Calculated properties

BeAl10O16 [No. 160]; r2SCAN; density 3.72 g cm⁻³; cohesive energy 6.41 eV atom⁻¹
27R-SiC [No. 160]; r2SCANh, of the electrons alone, at long wavelengths; n_max − n_min 0.051; index of refraction 2.527; vs experiment: SiC (moissanite, P63mc): refractive index = 2.69 (single crystal); SiC (phase not stated): size of the birefringence = 0.043 (single crystal, at 589 nm)
CaUO4 [No. 166]; r2SCAN+U; E_form -3.44 eV atom⁻¹; vs experiment: formation enthalpy = -478.4 kcal/mol (298 K)
CaAgO2 [No. 64]; HSE06; calculated E_g^dir 0.71 eV; calculated electronic band gap E_g with SOC included 0.50 eV
Na3GaV2O4 [No. 12]; r2SCAN; density 4.07 g cm⁻³; E_compound − E_competing phases 57 meV atom⁻¹; cohesive energy 4.58 eV atom⁻¹; N(E_F) 0.21 per eV per atom
Ta5Pd3Se [No. 129]; Meep, on r2SCAN; ER of the wire-grid polarizer (WGP) at 248 nm 33.7 dB; wire-grid transmittance T at λ = 248 nm 46 %
SrN4 [Pnma]; r2SCAN; maximum local moment m_max 0.18 μB; saturation magnetic polarisation J_s 0.00 T; lowest energy among non-FM spin configurations, referenced to FM -45 meV per magnetic atom
ScRuZnH6 [No. 216]; r2SCAN; net magnetic moment μ 0.00 Bohr magnetons per atom